DFT results

r2SCAN+rVV10 run on NiCl2(10-14), ligand transfer Cl* + Hdmae → dmae* + HCl (dmae = 2-dimethylaminoethoxide), which hands dmae to a top Ni atom (originally bonded to 5 Cl), 1.44 nm² cell (remark: the product has a lower form) finished: zero-point energy correction to the reaction energy, from separated reactants to separated products = -0.15 eV
r2SCAN+rVV10 run on Si0.5Ge0.5(100)(2×1) with two Cl per dimer (one on each atom), etch step (*Si)SiCl3 → *SiCl + SiCl2(g) (SiCl2 leaving; once the site has reacted with 2 Cl2), reactive Si, pre-reaction bond lengths Cl 2.05, Cl 2.05, Cl 2.06, Si 2.46 Å, 2.06 Å and 2.46 Å bonds broken, 1.22 nm² supercell (remark: includes the strain of a crowded layer; may include the relief of strain in an etched pit; one random arrangement of the alloy) finished: ZPE correction to the reaction energy, separated products = -0.06 eV
r2SCAN+rVV10 run on amorphous Si3N4 with 4.3 NH2 and 4.3 NH per nm², etch step (*N)3Si(NH2) + HF(g) + HF(g) → (*N)3SiF + HF(g) + NH3(g) (HF replacing NH2, with a second HF as the proton's relay), at one SiN₄ unit with initial-state Si–N distances of 1.73, 1.73, 1.79 and 1.79 Å, lateral cell area 1.16 nm² (remark: its edge-sharing tetrahedra may be unusually reactive; one patch of a glass that a learned potential made; one site of one small amorphous model; the surface is metastable, as it has a lower form) finished: zero-point energy correction to the reaction energy, from separated reactants to separated products = 0.03 eV
r2SCAN+rVV10 run on clean InP(110), etch step ClF3(g) → ClF2 (on 2 In) + F (on 1 P) (ClF3 breaking its Cl-F bond), 1.47 nm^2 surface supercell finished: ZPE correction to the reaction energy (separated reactants → product) = 0.01 eV